First-principles data

HSE06 hybrid DFT run on trigonal AgScMo2O8 [P-3m1, trigonal] finished: calculated minimum direct band gap = 4.46 eV, calculated E_g (with SOC) = 4.38 eV
r2SCAN meta-GGA run on monoclinic CaCuV2O7 [P2/c, monoclinic] finished: calculated minimum direct band gap = 1.57 eV
r2SCAN+U run on orthorhombic YPu2F11 [Ibam, orthorhombic] finished: ΔE_hull = 48 meV atom⁻¹, volumetric mass density = 5.62 g/cm3
r2SCAN meta-GGA run on tetragonal RuRh2Au [P4/mmm, tetragonal] finished: density of electronic states at ε_F = 0.87 per eV per atom
r2SCAN+rVV10 run on monoclinic Li3HoEr2Te6 [C2/m, monoclinic] finished: m_h at 2° to the (001) plane normal = 0.45 m_0, hole effective mass perpendicular to that direction = 0.68 m_0
r2SCAN meta-GGA run on tetragonal MoNi12Sn3 [P4/mmm, tetragonal] finished: shear modulus μ = 87.6 GPa, modulus of elasticity in tension = 229 GPa, transverse contraction ratio = 0.31, volumetric mass density = 9.75 g/cm3, bulk modulus −V(∂P/∂V) = 198 GPa, A^U = 0.28
r2SCAN meta-GGA run on monoclinic Hf5O2N5 [C2/m, monoclinic] finished: shear modulus μ = 144 GPa, modulus of elasticity in tension = 364 GPa, transverse contraction ratio = 0.26, volumetric mass density = 11.9 g/cm3, bulk modulus −V(∂P/∂V) = 253 GPa, A^U = 0.65
r2SCAN meta-GGA run on Ag5Au [Amm2] finished: calculated energy band gap = 0.0 eV
r2SCAN+U run on Tl2Ra2Cu2HgO8 [I4mm] finished: calculated minimum direct band gap = 0.43 eV, calculated E_g (with SOC) = 0.38 eV
r2SCAN+rVV10 run on triclinic C17H19ClN2O [P-1, triclinic] finished: unsigned quadrupole coupling constant (QCC) of Cl = 68.9 MHz, frequency of the uppermost Cl NQR line = 34.5 MHz
r2SCAN+U+rVV10 run on rhombohedral MnIn2SnI6 [R3, rhombohedral] finished: centroid of the occupied Sn 5s PDOS (E_VBM = 0) = -5.52 eV, number of electrons in occupied 5p states per Sn atom = 1.7, number of electrons in occupied 5p states per I atom = 5.3, centroid of the occupied I 5p PDOS (E_VBM = 0) = -2.08 eV
r2SCAN meta-GGA run on Sc5Mg2Pd2Pt [P4/mbm] finished: imaginary part of the dielectric constant due to interband transitions at 0.5 eV = 83, imaginary part of the dielectric constant due to interband transitions at 0.75 eV = 52, imaginary part of the dielectric constant due to interband transitions at 1 eV = 33, imaginary part of the dielectric constant due to interband transitions at 1.25 eV = 25, imaginary part of the dielectric constant due to interband transitions at 1.5 eV = 22, imaginary part of the dielectric constant due to interband transitions at 2 eV = 18
r2SCAN meta-GGA run on Y6Au2C [P21/c] finished: shortest Y–C distance = 2.45 Å, shortest Y–Au distance = 2.91 Å
r2SCAN+U+rVV10 run on monoclinic Cs2CaCrBr6 [C2/m, monoclinic] finished: electron density-of-states effective mass = 7.1 m_0, electron effective density of states (Nc) at 300 K = 4.7e+20 cm⁻³, gap to the next-higher conduction band in the same spin channel = 1.88 eV, effective mass of a hole (m*_h) = 6.0 m_0, hole DOS mass m_dh = 5.7 m_0, 300 K effective density of valence-band states N_V = 3.4e+20 cm⁻³
r2SCAN meta-GGA run on rhombohedral CsNa2GaF6 [R3, rhombohedral] finished: formation energy from the elements = -3.0 eV atom⁻¹
r2SCAN meta-GGA run on tetragonal Fe5Rh4Pd [P4/mmm, tetragonal] finished: absorption cross section per unit volume of a small sphere in water from 400 to 700 nm = 10 μm²/μm³, absorption cross section per unit volume of a small sphere in water from 700 to 1350 nm = 5.8 μm²/μm³